* dangling bond on a silicon atom with two Si and one O nearest neighbors, in the vicinity of the Al$_{2}$O$_{3}$/Si(001) interface, 0.6 Å into the Si from interface 2, the lower (001) face of Si against Al2O3, total charge +1, reaction: Si-H → bare Si + H in a nearby bond: HISS (remark: one path at one site in one model; the same calculation in HSE06 missed its lab check) energy of the transition state relative to the neutral passivated site alone and a hole at the valence edge of Si 2.33 eV, energy of the final state relative to the neutral passivated site alone and a hole at the valence edge of Si 1.60 eV